Computed values

SrPtV2O8 (P-3m1)
functional: r2SCAN
quadrupole coupling size (V): 0.226 MHz
highest NQR line (V): 0.048 MHz

NaBa4Bi3O (I4/mcm)
functional: r²SCAN+rVV10
quadrupole coupling size (Ba): 52.2 MHz
highest NQR line (Ba): 29.6 MHz
field gradient Vzz (O): -0.28 ×10²¹ V/m²
field gradient's asymmetry (O): 0.00
quadrupole coupling size (O): 0.173 MHz
highest NQR line (O): 0.052 MHz

Tl3GaTh2Te6 (C2/m, No. 12)
functional: r²SCAN+rVV10
quadrupole coupling size (Th): 556 MHz
highest NQR line (Th): 154 MHz

Rb2GeOSeS (C2/m, No. 12)
functional: r²SCAN+rVV10
quadrupole coupling size (S): 26.6 MHz
highest NQR line (S): 13.3 MHz

Ba2BN2Cl (I4_132, No. 214)
functional: r2SCAN
quadrupole coupling size (N): 0.675 MHz
highest NQR line (N): 0.658 MHz
field gradient Vzz (Cl): -3.16 ×10²¹ V/m²
field gradient's asymmetry (Cl): 0.63
quadrupole coupling size (Cl): 6.25 MHz
highest NQR line (Cl): 3.33 MHz

Ca2CuAl3 (P6_3/mmc, No. 194)
functional: r2SCAN
quadrupole coupling size (Cu): 5.75 MHz
highest NQR line (Cu): 2.87 MHz
field gradient Vzz (Al): 0.91 ×10²¹ V/m²
field gradient's asymmetry (Al): 0.30
quadrupole coupling size (Al): 3.22 MHz
highest NQR line (Al): 0.949 MHz

C3H4CuN3S (P21/c)
functional: r²SCAN+rVV10
quadrupole coupling size (S): 35.7 MHz
highest NQR line (S): 18.0 MHz

BiIn2GaI6 (R3, No. 146)
functional: r²SCAN+rVV10
quadrupole coupling size (Ga): 1.47 MHz
highest NQR line (Ga): 0.737 MHz

MgPtIn2 (Cmcm, No. 63)
functional: r2SCAN
quadrupole coupling size (In): 91.1 MHz
highest NQR line (In): 14.1 MHz

C13H10I2N2O (C2/c, No. 15)
functional: r²SCAN+rVV10
quadrupole coupling size (N): 4.39 MHz
highest NQR line (N): 3.61 MHz
field gradient Vzz (I): 107 ×10²¹ V/m²
field gradient's asymmetry (I): 0.11
quadrupole coupling size (I): 1775 MHz
highest NQR line (I): 531 MHz

Ba4SbP (P4/mmm)
functional: r²SCAN+rVV10
quadrupole coupling size (Sb): 8.98 MHz
highest NQR line (Sb): 2.69 MHz
field gradient Vzz (P): 0.09 ×10²¹ V/m²
field gradient's asymmetry (P): 0.00

Cu2Au3Al2 (C2/m, No. 12)
functional: r2SCAN
quadrupole coupling size (Al): 2.20 MHz
highest NQR line (Al): 0.652 MHz

NiAuGa (C2/m)
functional: r2SCAN
quadrupole coupling size (Ga): 14.2 MHz
highest NQR line (Ga): 7.15 MHz

MgNiPuO6 (C2/c)
functional: r²SCAN+U
quadrupole coupling size (Ni): 18.6 MHz
highest NQR line (Ni): 9.31 MHz

Ti6Nb2Mo (P-3m1, No. 164)
functional: r2SCAN
quadrupole coupling size (Mo): 0.027 MHz
highest NQR line (Mo): 0.008 MHz

double perovskite Sr2ScTaO6 (P2_1/c, No. 14)
functional: r2SCAN
quadrupole coupling size (Sc): 1.77 MHz
highest NQR line (Sc): 0.365 MHz
field gradient Vzz (Ta): 2.00 ×10²¹ V/m²
field gradient's asymmetry (Ta): 0.64
quadrupole coupling size (Ta): 153 MHz
highest NQR line (Ta): 31.4 MHz

NaV2SbO8 (C2/m, No. 12)
functional: r2SCAN
quadrupole coupling size (V): 3.35 MHz
highest NQR line (V): 0.659 MHz
field gradient Vzz (Sb): -1.78 ×10²¹ V/m²
field gradient's asymmetry (Sb): 0.91
quadrupole coupling size (Sb): 23.4 MHz
highest NQR line (Sb): 6.28 MHz

MnCr2Te6 (C2/m, No. 12)
functional: r²SCAN+rVV10
quadrupole coupling size (Cr): 0.373 MHz
highest NQR line (Cr): 0.202 MHz

C15H14CuIN6O2 (P-1, No. 2)
functional: r²SCAN+rVV10
quadrupole coupling size (I): 409 MHz
highest NQR line (I): 113 MHz

BaCaMgP2 (Cmc2_1, No. 36)
functional: r²SCAN+rVV10
quadrupole coupling size (Ca): 1.90 MHz
highest NQR line (Ca): 0.403 MHz
field gradient Vzz (Mg): 0.95 ×10²¹ V/m²
field gradient's asymmetry (Mg): 0.93
quadrupole coupling size (Mg): 4.55 MHz
highest NQR line (Mg): 1.22 MHz

Ba2LaAg2TaO8 (P4/mmm)
functional: r2SCAN
quadrupole coupling size (Ta): 4084 MHz
highest NQR line (Ta): 875 MHz

ScCuGe (Pnma, No. 62)
functional: r2SCAN
quadrupole coupling size (Cu): 6.26 MHz
highest NQR line (Cu): 3.25 MHz
field gradient Vzz (Ge): 7.03 ×10²¹ V/m²
field gradient's asymmetry (Ge): 0.27
quadrupole coupling size (Ge): 33.3 MHz
highest NQR line (Ge): 5.52 MHz

Ac2NiCoO6 (R-3, No. 148)
functional: r²SCAN+U
quadrupole coupling size (Co): 122 MHz
highest NQR line (Co): 26.1 MHz
field gradient Vzz (Ac): 3.49 ×10²¹ V/m²
field gradient's asymmetry (Ac): 0.00
field gradient Vzz (O): 11.1 ×10²¹ V/m²
field gradient's asymmetry (O): 0.12

RbV3Sb5 (P6/mmm)
functional: r²SCAN+rVV10
quadrupole coupling size (V): 7.83 MHz
highest NQR line (V): 1.63 MHz

Sr2Pt4Ga3Bi (P-4m2, No. 115)
functional: r2SCAN
quadrupole coupling size (Bi): 291 MHz
highest NQR line (Bi): 48.5 MHz

TaNbS (P4/nmm, No. 129)
functional: r2SCAN
quadrupole coupling size (Nb): 6.72 MHz
highest NQR line (Nb): 1.12 MHz
field gradient Vzz (S): 1.69 ×10²¹ V/m²
field gradient's asymmetry (S): 0.00
quadrupole coupling size (S): 2.84 MHz
highest NQR line (S): 1.42 MHz

Hf2TiIn (P4/mmm, No. 123)
functional: r2SCAN
quadrupole coupling size (Ti): 25.5 MHz
highest NQR line (Ti): 5.47 MHz
field gradient Vzz (In): -5.48 ×10²¹ V/m²
field gradient's asymmetry (In): 0.00
quadrupole coupling size (In): 102 MHz
highest NQR line (In): 17.0 MHz

Na2CdSiS4 (I-4, No. 82)
functional: r2SCAN
quadrupole coupling size (S): 18.3 MHz
highest NQR line (S): 9.62 MHz

NiCuAuZn (Pmmm)
functional: r2SCAN
quadrupole coupling size (Cu): 13.4 MHz
highest NQR line (Cu): 6.72 MHz
field gradient Vzz (Zn): -1.17 ×10²¹ V/m²
field gradient's asymmetry (Zn): 0.69
quadrupole coupling size (Zn): 3.44 MHz
highest NQR line (Zn): 0.957 MHz

BiU3N4 (P4/mmm, No. 123)
functional: r2SCAN
quadrupole coupling size (N): 0.434 MHz
highest NQR line (N): 0.374 MHz

TaCuGe (Pnma, No. 62)
functional: r2SCAN
quadrupole coupling size (Cu): 7.41 MHz
highest NQR line (Cu): 3.87 MHz
field gradient Vzz (Ge): 6.58 ×10²¹ V/m²
field gradient's asymmetry (Ge): 0.06
quadrupole coupling size (Ge): 31.2 MHz
highest NQR line (Ge): 5.20 MHz

CdNiIO6 (P-31c)
functional: r2SCAN
quadrupole coupling size (O): 8.59 MHz
highest NQR line (O): 2.35 MHz